Computed values

formula	space group	case	method	closest separation of the Ru atom pair [Å]
RuSc7N8	P4/mmm, no. 123	long dopant–dopant distance	r²SCAN	4.452
RuSi7Ge8	P-4m2, no. 115	long dopant–dopant distance	r²SCAN	5.538
RuFe4Si7	I4/mmm, no. 139	closely spaced dopants	r²SCAN	2.129